We ran hybrid DFT (HSE06) on Ti3AgCu4 [Pmm2, No. 25] and found that its density of electronic states g(E) within roughly 0.4 eV on either side of the Fermi level is 0.543 states/eV per atom. We ran TM on a Ti_Mo center in β-molybdenum diboride (1 in 8) and found that its density of electronic states g(E) within roughly 0.4 eV on either side of the Fermi level is 0.287 states/eV per atom. We ran rSCAN on Co10CuNi [Cm, No. 8] and found that its density of electronic states g(E) within roughly 0.4 eV on either side of the Fermi level is 0.816 states/eV per atom, its spin polarisation in the vicinity of the Fermi level is -68.13 % and its largest on-site spin moment is 1.922 Bohr magnetons. When TiTaIr2 [P4/mmm] is calculated with HISS, the density of electronic states g(E) within roughly 0.4 eV on either side of the Fermi level is 0.201 states/eV per atom. We ran vdW-DF3-opt2 on a Ti_Y center (site 1 of 2) in Y6AsN2S2 [C2/m, No. 12] (1 in 24) and found that its density of electronic states g(E) within roughly 0.4 eV on either side of the Fermi level is 0.415 states/eV per atom. We ran DFT (PBEsol) on S substituting for N (site 1 of 2) in Hf4SiN3 [P63/mmc] (1 in 18) (remark: doubtful: the k-mesh, or the interpolation on it, may be too coarse) and found that its density of electronic states g(E) within roughly 0.4 eV on either side of the Fermi level is 0.377 states/eV per atom. When Hf5Si3 [P63/mcm, No. 193] is calculated with SCAN, the density of electronic states g(E) within roughly 0.4 eV on either side of the Fermi level is 0.455 states/eV per atom. When Pd3Se4 [C2/m] is calculated with HISS, the density of electronic states g(E) within roughly 0.4 eV on either side of the Fermi level is 0.323 states/eV per atom. We ran mBEEF on a neutral Te_Pd center (site 1 of 2) in Pd3AuTe8 [C2/m, No. 12] (36-atom cell) and found that its density of electronic states g(E) within roughly 0.4 eV on either side of the Fermi level is 0.490 states/eV per atom. When Rh3Pt [P63/mmc, No. 194] is calculated with DFT (r2SCAN), the density of electronic states g(E) within roughly 0.4 eV on either side of the Fermi level is 1.767 states/eV per atom. We ran v2-sregTM on Ir3RuO8 [R-3, No. 148] (remark: doubtful: the average over energy may be far from the value at the Fermi level itself, and can even change the other way) and found that its density of electronic states g(E) within roughly 0.4 eV on either side of the Fermi level is 0.614 states/eV per atom. We ran DFT (PBEsol) on a Te_In center in B1 indium nitride (1 in 16) and found that its density of electronic states g(E) within roughly 0.4 eV on either side of the Fermi level is 0.078 states/eV per atom. We ran DFT (LDA) on a Te_S center in Y5Se5S2 [C2/m, No. 12] (1 in 6) and found that its density of electronic states g(E) within roughly 0.4 eV on either side of the Fermi level is 0.214 states/eV per atom. When an In_Ge center (next to 2 Ge, 2 Ta and 7 V) in Ta3V7Ge6 [P-62m, No. 189] (1 in 12) is calculated with vdW-DF2, the density of electronic states g(E) within roughly 0.4 eV on either side of the Fermi level is 0.724 states/eV per atom. We ran PBEsol+D3(BJ) on a Cl_Br center in Ca3Cu2O4Br2 [I4/mmm, No. 139] (25% Cl) and found that its density of electronic states g(E) within roughly 0.4 eV on either side of the Fermi level is 0.149 states/eV per atom. When a neutral O_i center in Sc4O [Pm-3m, No. 221] (35-atom cell) is calculated with r2SCAN+D3(BJ)-ATM, the density of electronic states g(E) within roughly 0.4 eV on either side of the Fermi level is 1.265 states/eV per atom. When a neutral As_Te center (3-fold site) in As10Te3 [R-3m, No. 166] (52-atom cell) is calculated with rVV10, the density of electronic states g(E) within roughly 0.4 eV on either side of the Fermi level is 0.203 states/eV per atom. We ran rev-vdW-DF2 on Ca2Pd6Sb3 [P31m] and found that its density of electronic states g(E) within roughly 0.4 eV on either side of the Fermi level is 0.402 states/eV per atom. We ran SG4 on Ba2WInO6 [Fm-3m] and found that its density of electronic states g(E) within roughly 0.4 eV on either side of the Fermi level is 0.579 states/eV per atom. When a neutral V_Nb center in HfNbMn2 [Fm-3m, No. 225] (32-atom cell) is calculated with BEEF-vdW, the density of electronic states g(E) within roughly 0.4 eV on either side of the Fermi level is 0.993 states/eV per atom, the spin polarisation in the vicinity of the Fermi level is -44.97 %, the total magnetization of the cell is 9.041 Bohr magnetons and the largest on-site spin moment is 0.802 Bohr magnetons. We ran HISS on a neutral Ca interstitial in CaPt3B [P-31m] (30-atom cell) and found that its density of electronic states g(E) within roughly 0.4 eV on either side of the Fermi level is 0.246 states/eV per atom. When a Li_Ni center in CoPtNiAl3 [P4/mmm, No. 123] (1 in 8) is calculated with DFT (PBEsol), the density of electronic states g(E) within roughly 0.4 eV on either side of the Fermi level is 0.431 states/eV per atom. We ran DFT (r2SCAN) on a neutral V_Pt center in half-Heusler MgPtSn (24-atom cell) and found that its density of electronic states g(E) within roughly 0.4 eV on either side of the Fermi level is 0.415 states/eV per atom. We ran hybrid DFT (HSE06) on Pb substituting for Sb (site 1 of 3) in Ba2AgZn3Sb4 [C222] (1 in 12) and found that its density of electronic states g(E) within roughly 0.4 eV on either side of the Fermi level is 0.207 states/eV per atom. We ran WC on Ga substituting for Ge in WMoGeSi3 [Cmcm] (25% Ga) and found that its density of electronic states g(E) within roughly 0.4 eV on either side of the Fermi level is 0.220 states/eV per atom. When a Pt_Ru center (4-fold site) in MgRu6As4 [P-6m2, No. 187] (1 in 18) is calculated with DFT (r2SCAN), the density of electronic states g(E) within roughly 0.4 eV on either side of the Fermi level is 0.537 states/eV per atom. We ran AM05 on ScPd5Ge2 [Immm] and found that its density of electronic states g(E) within roughly 0.4 eV on either side of the Fermi level is 0.456 states/eV per atom. When a neutral C_i center in LaAu2AgAl2 [P-3m1, No. 164] (24-atom cell) is calculated with HSE12, the density of electronic states g(E) within roughly 0.4 eV on either side of the Fermi level is 0.312 states/eV per atom. When a neutral Al_Cu center (next to 6 Al, 4 Cu and 2 Ni) in NiCu5Al4 [Cm, No. 8] (30-atom cell) is calculated with hybrid DFT (HSE06), the density of electronic states g(E) within roughly 0.4 eV on either side of the Fermi level is 0.229 states/eV per atom. We ran HSE03 on a neutral H_i center in WAl3 [C2/m, No. 12] (32-atom cell) and found that its density of electronic states g(E) within roughly 0.4 eV on either side of the Fermi level is 0.158 states/eV per atom. When a neutral H_i center in NbMoCr2C2 [P4mm, No. 99] (24-atom cell) is calculated with DFT (r2SCAN), the density of electronic states g(E) within roughly 0.4 eV on either side of the Fermi level is 0.613 states/eV per atom. We ran r2SCAN+rVV10 on a Bi_Mo center (site 2 of 2) in ZrWMo2S8 [P3m1, No. 156] (1 in 8) and found that its density of electronic states g(E) within roughly 0.4 eV on either side of the Fermi level is 0.206 states/eV per atom.